## bare Cu(111), reaction Zr(NMe2)4 → C8H23N4Zr* + H* (by C-H scission; Zr(NMe2)4 = tetrakis(dimethylamido)zirconium), 0.88 nm² cell
optB88-vdW//r2SCAN+rVV10 results
remark: r2SCAN+rVV10 missed its lab check on barriers; crowded by its periodic images
transition-state energy relative to the adsorbed state: 0.82 eV
E_TS relative to the separated reactants: -0.86 eV

## polar Pca2₁ orthorhombic HfO₂, in-plane cell vectors of the polar phase's (001) plane scaled by -1% biaxial strain, own orientation of lowest energy
HSE06 on r2SCAN+rVV10 geometries results
remark: not checked against measurements
highest occupied energy level vs. that of the ferroelectric Pca2_1 film, aligned on the anions: 0.00 eV
ΔE_CBM vs polar Pca21 film (anion alignment): 0.00 eV

## zinc-blende SiGe, defect pair of B replacing Ge and H in an interstitial position, atomically ordered alloy, global-minimum geometry for each charge state q
DFT-HSE06 results
remark: not checked against measurements
change in defect formation energy at -1.5% volumetric strain under hydrostatic deformation, charge state 0: -83 meV
change in defect formation energy at +1.5% volumetric strain under hydrostatic deformation, charge state 0: 79 meV
ΔE_f at -2% biaxial strain in the (001) plane, lowest-energy defect orientation, q = 0: -146 meV
ΔE_f at +2% biaxial strain in the (001) plane, lowest-energy defect orientation, q = 0: 133 meV
ΔE_form (-1% strain, uniaxial stress ∥ [110], q = 0, most stable orientation): -55 meV
ΔE_form (+1% strain, uniaxial stress ∥ [110], q = 0, most stable orientation): 11 meV

## amorphous InGaZnO4 of low density (4.75 g/cm³), O atom (bonded to 2 In and 1 Zn; 3.92 Å from the defect) at interstitial H (charge -1; as a hydroxyl; nearest metals Ga at 2.3 Å, In at 2.6 Å, Zn at 3.0 Å, Ga at 3.1 Å and In at 3.1 Å)
DFT-r2SCAN results
remark: not checked against measurements; a learned potential made the glass; metals trap two of the electrons, and in HSE06 such forms are almost never as stable as charge +1; without the cell's charged background, about 0.2 eV higher per unit of positive charge; with the core hole its sign may differ
initial-state ΔBE(O 1s) vs. the O mean in the defect-free film: -0.12 eV
initial-state O 1s core-level binding energy shift relative to the same atom in the defect-free structure: 0.11 eV

## Cl at the Σ9 (114)[1-10] symmetric tilt grain boundary in fcc Ir, one solute atom per 1.25 nm²
DFT-r2SCAN results
remark: only its sign was checked against measurements; the parted cell's thin grains changed as it relaxed
Rice-Wang strengthening energy per solute atom (positive = strengthening, negative = embrittling), solute in its most stable site on either fracture surface: -4.70 eV
W_sep(segregated) − W_sep(clean), solute at the lowest-energy site on either fracture surface: -0.60 J/m2

## gaseous Ni(PMe3), name: (trimethylphosphine)nickel
binary-encounter-Bethe (BEB) theory on Hartree-Fock orbitals with an ωB97M-V threshold results
remark: not checked against measurements; its ionization threshold is unsure; Hartree-Fock's electronic state may differ from DFT's; a ground state's spin is unsure
total electron impact ionisation cross-section at 50 eV: 13.9 Å²
total electron impact ionisation cross-section at 70 eV: 14.9 Å²
total electron impact ionisation cross-section at 100 eV: 14.8 Å²
total electron impact ionisation cross-section at 200 eV: 12.3 Å²
total electron impact ionisation cross-section at 500 eV: 7.63 Å²
total electron impact ionisation cross-section at 1000 eV: 4.76 Å²

## W (tungsten) in Im-3m, P substitutional
DFT-r2SCAN results
defect relaxation volume (216-site supercell): -3.8 Å³
separation between the defect atom and its nearest W neighbour: 2.73 Å
Q_Bader(P), defect atom: -0.93 e

## electron-induced loss of a singly charged chlorine cation from gas-phase SbH₂Cl leaving neutral SbH₂ and 2 free electrons
ωB97M-V//ωB97X-D3(BJ) results
remark: not checked against measurements
thermochemical threshold E_th(0 K): 16.19 eV

## the reaction SiF2N(CH3)2* → SiFN(CH3)2* + F* on Si-terminated hexagonal MoSi2(10-11)
optB88-vdW//rev-vdW-DF2 results
remark: not checked against measurements
ΔE of reaction with adsorbates at infinite separation: 0.14 eV

## amorphous indium gallium zinc oxide with an atomic ratio of In:Ga:Zn = 2:1:1, In atom (bonded to 4 O; to 5 O without the defect; 3.45 Å from the defect) at an O vacancy holding two H (charge 0; as two H on metals; the missing O was bonded to 2 Ga and 1 Zn; nearest metals Ga at 1.9 Å, Zn at 1.9 Å, Ga at 2.2 Å, Ga at 2.8 Å and In at 3.6 Å)
DFT-r2SCAN results
remark: such values missed their lab check, which had only other elements; a learned potential made the glass; includes a lasting rearrangement of the glass
indium-115 quadrupolar coupling C_Q: -220 MHz
quadrupole asymmetry parameter η: 0.09

## 2H-aluminum nitride, Al interstitial, in the q = +1 charge state
DFT-r2SCAN results
avg. Bader charge (3 N sites, 2.9 Å from defect center): -2.39 e
avg. Bader charge (2 N sites, 3.5 Å from defect center): -2.40 e
Bader charge of one Al atom 3.5 Å from the defect center: 2.40 e
avg. Bader charge (2 Al sites, 3.9 Å from defect center): 2.40 e

## the fifth transition state in the aqueous cleavage of the Si-O bond of SiF3-OGe(OH)3 (a cluster model of SiGe's oxide) by H3PO4, 3 further explicit waters, etchant at 1 mol/L, associative path; at this point: Si-O breaks
ωB97M-V/SMD//B3LYP-D4 results
Si–O(leaving group) Wiberg bond index: 0.04
central Si atomic charge (IAO): 2.00 e
IAO charge on the leaving O: -0.85 e

## scission of surface-bound CH₃N(C)CH₂CN(CH)CH₃ into surface-bound CH₃N(C)CH₂C and CH₃NCH on Ni(111)
harmonic transition-state theory on r2SCAN+rVV10//rev-vdW-DF2 results
remark: the same calculation in rev-vdW-DF2 missed its lab check on barriers
log10 k_f(200 °C) in s⁻¹: 6.6
log10 k_f(300 °C) in s⁻¹: 7.7
log10 k_f(400 °C) in s⁻¹: 8.5
log10 of the backward rate constant in site⁻¹ s⁻¹ at 300 °C and unit coverages: 1.1

## 4H-SiC in P63mc, interstitial Si, 4H polytype, charge -2, on the Si site with 4 C at 1.88 to 1.89 Å
DFT-r2SCAN results
remark: such values missed their lab check; the frozen core may make Si's shifts 10 to 20% too large
initial-state Si 2p core-level binding-energy shift relative to the perfect crystal, averaged over 2 atoms 3.3 Å from the defect center: -0.70 eV

## gas-phase ion-pair dissociation e⁻ + GeH₃I → GeH₃⁺ + I⁻ + e⁻
B2GP-PLYP-D3(BJ)//ωB97X-D3(BJ) results
remark: not checked against measurements
thermochemical threshold E_th(0 K): 7.84 eV

## pristine RuAl (110) facet, surface Ru atom (bonded to H, 6 Al and 4 Ru, and to C and Ru of the adsorbate; 0.1 Å above the adsorbate-free surface's top heavy atom) beside intact adsorbed Ru(EtCp)2, adsorbed at an areal density of 1.00/nm²
RPBE ΔSCF on r2SCAN+rVV10 geometries results
remark: its lab check passed, but had no case like this; partly dissociated, with a bond stretched by over 18%; at best metastable, as a reacted form is lower
binding energy offset of the ruthenium 3d5/2 photoemission peak from the substrate's own peak: 0.28 eV